DFT results

With HSE06, we obtain for LaPdMnGe2 (space group I-4m2) (+2% biaxial strain in the (110) plane, other dimensions held) (remark: without LO-TO splitting) a highest zone-center phonon frequency of 212 cm-1. Calculations on La4P3Sb (space group Cmmm) with PBEsol (remark: without LO-TO splitting) yield a highest zone-center phonon frequency of 251 cm-1. With r2SCAN, we obtain for YFeAl2 (space group Cmcm) (remark: without LO-TO splitting) a highest zone-center phonon frequency of 342 cm-1. Calculations on MgZr3 (space group P-6m2) with PBEsol (remark: without LO-TO splitting) yield a highest zone-center phonon frequency of 234 cm-1. With PET-OMat-S (machine-learned potential), we obtain for InGaAl2N4 (space group I-42m) (remark: without LO-TO splitting) a highest zone-center phonon frequency of 644 cm-1. Calculations on SrRuO3 (space group I4/mcm) (uniaxial strain ε = +1% along [001]) with r2SCAN (remark: without LO-TO splitting) yield a highest zone-center phonon frequency of 657 cm-1. Calculations on YAuSe2 (space group R-3m) with LDA (remark: without LO-TO splitting) yield a highest zone-center phonon frequency of 275 cm-1. Calculations on SrPd2Al3 (space group P6/mmm) (lattice parameters set to SrCu2Al3 values) with SevenNet-l3i5 (machine-learned potential) (remark: without LO-TO splitting) yield a highest zone-center phonon frequency of 368 cm-1. With vdW-DF3-opt2, we obtain for Sc3SnO (space group Pm-3m) (remark: without LO-TO splitting) a highest zone-center phonon frequency of 450 cm-1. With HSE06, we obtain for MgHg2Zn2Se5 (space group Imm2) (remark: without LO-TO splitting) a highest zone-center phonon frequency of 314 cm-1. With MACE-MPA-0 (machine-learned potential), we obtain for VCu3 (space group Pm-3m) (remark: without LO-TO splitting) a highest zone-center phonon frequency of 208 cm-1. Calculations on Ga5PAs2Sb2 (space group Imm2) (on the lattice of In5PAs2Sb2) with PET-OMat-S (machine-learned potential) (remark: without LO-TO splitting) yield a highest zone-center phonon frequency of 241 cm-1. With PBEsol, we obtain for Zr3Sc3Ru2Au4 (space group I4/mmm) (remark: without LO-TO splitting) a highest zone-center phonon frequency of 255 cm-1. With HSE06+D3, we obtain for Sn3S2Se4 (space group P-3m1) (+3% biaxial strain in the (0001) plane) (remark: without LO-TO splitting) a highest zone-center phonon frequency of 314 cm-1. Calculations on Ruddlesden–Popper Sr4Ti3O10 (ε_biax = +1% in the (001) plane, all other strains zero) with r2SCAN (remark: without LO-TO splitting) yield a highest zone-center phonon frequency of 732 cm-1. With r2SCAN, we obtain for ZrRhPdCu (space group Pmmm) (remark: without LO-TO splitting) a highest zone-center phonon frequency of 216 cm-1.